formula & space group & system & lab value & theory & remark & result \\
\hline
alpha-cristobalite SiO$_{2}$ (101) surface carrying 4.9 × 10¹⁴ single silanols/cm² & - & band of the rock of SiH2 bonded to two O (mixed with the bend of OH bonded to Si; one mode per cell) at the reacting site after the step O-SiH3* + H2O → O-SiH2(OH)* + H2 (earlier: SiH3(NiPr2) binds at O-H and loses NiPr2 as HNiPr2), 1.6 nm² per periodic cell & - & PBEsol & not checked against measurements; the product may have lower forms; rough, from few k-points & infrared intensity (per cell, summed over both in-plane directions) 110 km/mol \\
diamond cubic Si & Fd-3m & interstitial Ru, charge 0, spin 1, about Td symmetry, nucleus: Si with 4 Si at 2.35 to 2.39 Å and 1 Ru at 2.74 Å, 2.74 Å from the atom with the most spin, mean of 6 alike & - & r²SCAN on HSE06 geometries & - & net spin on the atom (in its Voronoi cell) 0.006 electrons \\
clean Si(001)-2×1 with a single Ge atom at the nearest non-bonded equivalent surface site & - & reaction GeH4(g) → GeH3* + H* (dissociative adsorption) at the two atoms of one dimer (bare Si and bare Si), in-plane supercell area 2.36 nm² & - & RPBE//r²SCAN+rVV10 & not checked against measurements & adsorption energy before reaction (negative if bound) 0.07 eV; reaction energy (from the separated reactants to the product) -1.77 eV \\
gas-phase reaction SnH3(NHtBu) → SnH2 + tBuNH2 & - & - & - & transition-state theory on ωB97M(2)//PBE0-D3(BJ) & not checked against measurements & log10 of the high-pressure rate constant in s⁻¹ (200 °C) -8.8; log10 of the high-pressure rate constant in s⁻¹ (300 °C) -5.0; log10 of the high-pressure rate constant in s⁻¹ (400 °C) -2.2 \\
reaction Ru(acac)3* → Ru(CH3C(O)CHC(CH2)O)(acac)2* + H* on Ru(0001) precovered with 3.8 NH per nm² & - & 1.59 nm² cell, acac: acetylacetonate & - & rev-vdW-DF2 & - & C-H distance in the transition state (breaking bond) 1.42 Å; magnitude of the transition state's imaginary frequency (rigid slab) 799 cm-1; net Bader charge on the adsorbate in the transition state -1.27 e; zero-point correction to the forward barrier -0.16 eV \\
2H-WSe$_{2}$ & P6$_{3}$/mmc, #194 & tantalum-nitrogen pair (Ta$_{\mathrm{W}}$–N$_{\mathrm{Se}}$), 2H polytype, at the measured lattice, charge -1, Cs symmetry, local vibrational mode: the 3rd highest of 4 & - & r²SCAN & - & harmonic wavenumber 552 cm-1; harmonic wavenumber (¹⁵N in place of ¹⁴N at the defect's N) 533 cm-1 \\
decomposition of adsorbed SiCl$_{3}$F to adsorbed SiCl$_{3}$ and adsorbed F on the silicon-terminated (10-11) face of hexagonal MoSi$_{2}$ & - & - & - & harmonic transition-state theory on rev-vdW-DF2 & this method missed its lab check on barriers & log10 of the forward rate constant in s⁻¹ (200 °C) 1.5; log10 of the forward rate constant in s⁻¹ (300 °C) 3.3; log10 of the forward rate constant in s⁻¹ (400 °C) 4.6; log10 of the backward rate constant in s⁻¹ (300 °C, per site at unit coverages) 1.4; log10 of the reaction probability per collision from the gas (300 °C) -9.6 \\
Heusler MgNi$_{2}$In & Fm-3m, #225 & - & a = 6.167 Å (Cu2MnAl type) & PBEsol & - & lattice constant a 6.0974 Å \\
amorphous oxide with a metal composition of In:Ga:Zn = 2:1:1 & - & O atom (bonded to 2 In, 1 Ga and 1 Zn; 3.71 Å from the defect) at interstitial H (charge -1; as H on metal; nearest metals In at 1.9 Å, In at 1.9 Å, In at 2.9 Å, Zn at 3.3 Å and Ga at 3.4 Å) & - & HSE06 on r²SCAN geometries & such values missed their lab check; a learned potential made the glass; usually not the lowest form at this charge & quadrupole coupling C_Q of ¹⁷O 3.15 MHz \\
a-InGaZnO$_{4}$ at a low density of 5.53 g/cm³ & - & Zn atom (bonded to 4 O; 2.48 Å from the defect) at an O vacancy holding one H (charge +1; as H on metal; the missing O was bonded to 1 Ga and 2 Zn; nearest metals Zn at 2.1 Å, Ga at 2.2 Å, Zn at 2.5 Å, Zn at 3.3 Å and Ga at 3.8 Å) & - & r²SCAN & such values missed their lab check; a learned potential made the glass; includes a lasting rearrangement of the glass & quadrupole coupling C_Q of ⁶⁷Zn -26.1 MHz; field-gradient asymmetry η 0.51 \\
cleavage of adsorbed SiF$_{2}$N(CH$_{3}$)$_{2}$ into adsorbed SiFN(CH$_{3}$)$_{2}$ and one F adatom on the Si-terminated (021) face of TiSi$_{2}$ in the C49 structure (lattice constants ordered a < c < b) & - & - & - & harmonic transition-state theory on optB88-vdW//rev-vdW-DF2 & the same calculation in rev-vdW-DF2 missed its lab check on barriers & log10 of the forward rate constant in s⁻¹ (200 °C) 6.8; log10 of the forward rate constant in s⁻¹ (300 °C) 7.9; log10 of the forward rate constant in s⁻¹ (400 °C) 8.7; log10 of the backward rate constant in s⁻¹ (300 °C, per site at unit coverages) 8.9 \\
isolated In adatom on an unsupported 1T-HfS$_{2}$ monolayer & - & - & - & rev-vdW-DF2 & - & most stable charge with Fermi level in mid gap 1 e \\
step in which adsorbed Rh(C$_{2}$H$_{5}$)(PF$_{3}$)$_{2}$ and adsorbed H react to give adsorbed Rh(PF$_{3}$)$_{2}$ and adsorbed C$_{2}$H$_{6}$ on Rh(111) & - & - & - & rev-vdW-DF2 & this method puts whole depositions too far uphill & reaction energy (each species adsorbed separately) 0.07 eV \\
gaseous PF4 & - & name: phosphorus tetrafluoride & - & binary-encounter-Bethe (BEB) theory on Hartree-Fock orbitals with an ωB97M-V threshold & not checked against measurements & peak total electron-impact ionization cross section 5.97 Å²; electron energy at the peak of the ionization cross section 122 eV \\
O atom loss from gaseous RuO(OH) to form Ru(OH) & - & - & - & r²SCAN-D4//ωB97X-D3(BJ) & not checked against measurements; a ground state's spin is unsure & bond dissociation energy at 0 K 5.44 eV \\
amorphous Al$_{2}$O$_{3}$ with 7.2 OH/nm² & - & reaction SiMe3(NEt2) → SiMe3* + NEt2* (SiMe3(NEt2) = (diethylamino)trimethylsilane), A = 1.11 nm², P = 10 Pa & - & transition-state theory on optB88-vdW//r²SCAN+rVV10 & r2SCAN+rVV10 missed its lab check on sticking probabilities; one patch of a glass that a learned potential made; the product can fall back, so it assumes a further step that takes 1 s; the slab has a lower form; with estimated vibrations & log10 of the net rate per site in s⁻¹, ignoring competing reactions (150 °C) -9.5; log10 of the net rate per site in s⁻¹, ignoring competing reactions (250 °C) -8.4; log10 of the net rate per site in s⁻¹, ignoring competing reactions (350 °C) -8.9; log10 of the net rate per site in s⁻¹, ignoring competing reactions (450 °C) -10.0 \\
β-Si$_{3}$N$_{4}$(0001) with 6.0 NH$_{2}$/nm² and 6.0 NH/nm² & - & loss peak (mostly the scissor of NH2 bonded to Si) in the infrared difference spectrum (after less before, reacting groups only, field normal to the surface, 20 cm-1 line width) of the step N-H* + SiMe2(NMe2)2 → N-SiMe(NMe2)2* + CH4, 1.5 nm² per periodic cell & - & r²SCAN+rVV10 & such values missed their lab check in r2SCAN+rVV10; the product may have lower forms & harmonic wavenumber 1530 cm-1 \\
amorphous oxide with a metal composition of In:Ga:Zn = 2:2:1 & - & O atom (of a hydroxyl; neighbours Zn at 2.00 Å (which has 4 O), In at 2.18 Å (6 O); H at 0.976 Å; 0.98 Å from the defect) at interstitial H (charge +1; as a hydroxyl; nearest metals Zn at 2.4 Å, Zn at 2.4 Å, In at 2.7 Å, In at 3.4 Å and Ga at 3.5 Å), spectral broadening 1 eV, measured ZnO peak used as the energy calibration standard & - & r²SCAN with half a core hole & not checked against measurements; a learned potential made the glass & peak cross-section of the O K-edge absorption (1st of 2 peaks) 1.53 Mb; peak cross-section of the O K-edge absorption (2nd of 2 peaks) 0.41 Mb \\
aqueous conversion of [Ru(C2H5O7P2)(H2O)4] (octahedral, doublet, ligand bound by 2 phosphoryl O, protonated at alcohol O and phosphoryl O) to [Ru(C2H5O7P2)(H2O)4] (octahedral, doublet, ligand bound by 1 alcohol O and 1 phosphoryl O, protonated at phosphoryl O ×2) & - & ligand, in any protonation state: 1-hydroxyethane-1,1-diphosphonate & - & r²SCAN-D4/SMD//B3LYP-D4 with no outer waters & not checked against measurements & standard Gibbs energy change at 25 °C -8.3 kJ/mol \\
monoclinic HfO$_{2}$ & - & hafnium-site nickel (Ni$_{\mathrm{Hf}}$), -1 charge state, S = 1/2, symmetry close to C1 & - & DD-PBE0 on HSE06 geometries & the ground state is unsure & net spin on all the Hf atoms 0.01 electrons; net spin on all the Ni atoms 0.99 electrons; net spin on all the O atoms -0.01 electrons \\
wurtzite AlN with 8.33% Zn on the cation sublattice and 8.33% O on the anion sublattice & - & zero pressure, one Al$_{44}$Zn$_{4}$N$_{44}$O$_{4}$ SQS & - & PBEsol & the same calculation in r2SCAN+rVV10 missed its lab check & electromechanical coupling kt² 7.1 % \\
gaseous AlMe2(hfac) & - & name: (hexafluoroacetylacetonato)dimethylaluminium & - & ωB97M-V//ωB97X-D3(BJ) & - & change in the cation's energy on relaxing from the neutral's geometry -0.71 eV; change in the anion's energy on relaxing from the neutral's geometry -0.50 eV \\
Zr-substitutional Mn in freestanding ML 1T-ZrSe$_{2}$ & - & - & - & r²SCAN+rVV10 + spin-orbit coupling & such values missed their lab check & transition level above valence band (0/-1) 0.36 eV; transition level below conduction band (0/-1) 0.33 eV; transition level relative to the vacuum level (0/-1) -5.48 eV; transition level above valence band (-1/-2) 0.80 eV; transition level below conduction band (-1/-2) -0.11 eV; transition level relative to the vacuum level (-1/-2) -5.03 eV \\
amorphous oxide with a metal composition of In:Ga:Zn = 1:3:2 & - & 12 O atoms (those within 4 Å of the defect) at an O vacancy (charge 0; the missing O was bonded to 2 In, 1 Ga and 1 Zn; nearest metals In at 1.4 Å, Ga at 1.6 Å, In at 2.5 Å, Zn at 2.6 Å and Ga at 3.7 Å) & - & r²SCAN & not checked against measurements; a learned potential made the glass & mean initial-state O 1s binding-energy shift (relative to the same atoms without the defect) 0.05 eV \\